Simulation summary

Within PBEsol+D3, monoclinic Mg₂CdZnO₄ in No. 6 (remark: without LO-TO splitting) is found to have a highest phonon wavenumber at q = 0 (without LO–TO splitting) of 593 1/cm.
Within r2SCAN, tetragonal Fe₃Pt₁₂Cu in No. 123 (remark: not the ground state) is found to have an elastic stiffness c13 of 206.3 GPa, an elastic stiffness c33 of 329.4 GPa, an elastic stiffness c44 of 112.1 GPa, a maximum local spin moment of 3.576 μ_B, a polycrystalline Poisson's ratio ν (Hill average) of 0.339 and a longitudinal acoustic velocity (polycrystalline average) of 4.472 km/s.
orthorhombic ordered Ga₀.₂₅Al₀.₇₅P in No. 25 (-1.5% biaxial strain in the (100) plane) was studied in HSE06, where its calculated electronic band gap equals 2.08 eV.
tetragonal FePtNi₂ in No. 123 was studied in v2-sregTM, where its density of states within about 0.2 eV of the Fermi energy equals 0.752 states/eV per atom, its spin polarization ratio near the Fermi energy equals -57.04 % and its maximum local spin moment equals 3.082 μ_B.
tetragonal CaMgPF in No. 129 was studied in HSE06, where its calculated minimum vertical band gap equals 2.365 eV.
orthorhombic Y₆Ir₃CoNi₂Zn₃ in No. 44 (-1.5% uniaxial strain along [001]) was studied in PBEsol, where its atomic volume equals 18.5 Å3/atom.
Within r2SCAN, trigonal Zr₃TiC₂Ge₂ in No. 156 is found to have a heat of formation of -0.90 eV atom⁻¹.
rhombohedral ordered In₀.₇₅Ga₀.₂₅Se in No. 160 was studied in LDA, where its hole effective mass (harmonic mean over directions) equals 0.142 m₀.
Within PBEsol+DMFT, FeNb2S6 in Cc is found to have a calculated electronic band gap of 0.00 eV.
orthorhombic Pd₁₀CdGaAs₂ in No. 47 (-1% biaxial strain in the (100) plane) was studied in r2SCAN, where its distance from Cd to its farthest first-shell neighbor equals 2.884 Å and its strain perpendicular to the (100) plane equals 1.250 %.
Within revTPSS, monoclinic ZrO2 in P21/c (remark: doubtful: it includes the strain energy of another functional's geometry) is found to have a heat of formation of -3.47 eV atom⁻¹. In experiments on it, the formation enthalpy is -1100.6 kJ/mol, or -3.8022 eV/atom (baddeleyite, 298 K).
ZrCd2Sb in I-4m2 (on the lattice of ZrZn2Sb) was studied in HSE06, where its density of states within about 0.2 eV of the Fermi energy equals 0.289 states/eV per atom and its ⟨vF⟩ equals 6.176 10⁵ m/s.
monoclinic Zr₃S₃Se₂Te in No. 8 (-4.5% biaxial strain in the (001) plane) was studied in rev-vdW-DF2, where its calculated electronic band gap equals 0.00 eV.
Within HSE06, rhombohedral AgPO₃ in No. 148 is found to have a CBM effective mass of 0.43 m₀.
BaSr3Pt4Te4 in C2/m (-1% uniaxial strain along [010]) was studied in HSE06, where its strain energy equals 0.897 meV per atom and its uniaxial stress (+ tensile, − compressive) equals -0.792 GPa.
tetragonal TaCoNi₂ in No. 123 was studied in SevenNet-l3i5 (machine-learned potential), where its elastic stiffness c44 equals 71.66 GPa, its polycrystalline Poisson's ratio ν (Hill average) equals 0.378, its longitudinal acoustic velocity (polycrystalline average) equals 5.256 km/s, its vt (polycrystal) equals 2.326 km/s and its θD from the mean sound velocity equals 338.3 K.
orthorhombic MoSi₂C₃ in No. 36 was studied in PBEsol+DMFT, where its largest persistent d-electron local moment in the paramagnet equals 0.315 μ_B, its largest instantaneous d-electron local moment equals 1.794 μ_B and its quasiparticle mass enhancement factor m*/mb equals 1.240.
Within PBEsol, trigonal KYZnCl₆ in No. 149 is found to have a crystal density of 2.625 g/cm3, a nearest-neighbor distance averaged over all atoms of 2.554 Å, a cell parameter a of 6.584 Å, a c-axis length of 6.845 Å and an average Zn-site bond length (6 nearest neighbors) of 2.461 Å.
Within HSE06, TiNbMo2O6 in R3 (on the lattice of TiVMo2O6) is found to have a magnetic moment of 0.30 Bohr magnetons per atom.
Within PBEsol, triclinic ordered AlP₀.₅Sb₀.₅ in No. 1 is found to have a heat of formation of -0.28 eV atom⁻¹.
CaSnO3 in P4/mbm was studied in r2SCANh, where its calculated electronic band gap equals 3.68 eV. Experiment gives CaSnO3 (orthorhombic perovskite) a band gap of 4.4 eV.
Within PBEsol, orthorhombic Y₂PdGe₆ in No. 38 is found to have a heat of formation of -0.59 eV atom⁻¹.
orthorhombic BiTaO₄ in No. 63 was studied in PBEsol, where its heat of formation equals -2.11 eV atom⁻¹.
monoclinic CoPt₄Ni₈ in No. 12 was studied in EAM (force field), where its arithmetic mean of the Voigt and Reuss shear moduli equals 61.63 GPa, its polycrystalline Young's modulus (Hill) equals 168.0 GPa, its polycrystalline Poisson's ratio ν (Hill average) equals 0.363, its longitudinal acoustic velocity (polycrystalline average) equals 4.492 km/s, its vt (polycrystal) equals 2.082 km/s and its θD from the mean sound velocity equals 307.0 K.
rhombohedral RuNi₃Ag₃Al in No. 160 was studied in SevenNet-0 (machine-learned potential), where its elastic stiffness c11 equals 195.8 GPa, its elastic stiffness c12 equals 120.1 GPa, its elastic stiffness c13 equals 103.5 GPa, its elastic stiffness c33 equals 228.7 GPa and its elastic stiffness c44 equals 16.60 GPa.
Within r2SCAN, monoclinic Sc₅NbRu₈In₂ in No. 10 is found to have a crystal density of 8.685 g/cm3, a nearest-neighbor distance averaged over all atoms of 2.706 Å, a cell parameter a of 7.776 Å, a unit cell dimension b of 4.519 Å, a c-axis length of 7.836 Å and a lattice parameter β (conventional cell) of 109.7 degrees.
trigonal V₄ZrS₁₀ in No. 164 (-3% biaxial strain in the (0001) plane, other dimensions held) was studied in LDA, where its density of states within about 0.4 eV of the Fermi energy equals 0.628 states/eV per atom and its maximum local spin moment equals 0.004 μ_B.
LuCuNiGe2 in I-4m2 was studied in SCAN+rVV10, where its density of states within about 0.2 eV of the Fermi energy equals 0.343 states/eV per atom.
tetragonal Ba₂CdN₂ in No. 139 (-0.5% uniaxial strain along [110]) was studied in r2SCAN, where its strain energy equals 0.196 meV per atom and its uniaxial stress (+ tensile, − compressive) equals -0.390 GPa.
ilmenite-type ZnSiO₃ in No. 148 (+2.4% uniaxial strain along [0001]) was studied in HSE06, where its calculated electronic band gap equals 5.62 eV.
Within SevenNet-0 (machine-learned potential), trigonal CuNi₇Sn₈ in No. 164 is found to have a softest optical mode frequency at q = 0 (negative if unstable) of 42.66 1/cm.
Within PET-MAD-S 1.6 (machine-learned potential), trigonal Cu₃LaAs₂ in No. 164 (remark: doubtful: the cell is unstable against strain in DFT) is found to have an elastic stiffness c11 of 157.3 GPa, an elastic stiffness c12 of 68.89 GPa, an elastic stiffness c13 of 51.66 GPa, an elastic stiffness c33 of 145.0 GPa and an elastic stiffness c44 of -1.20 GPa.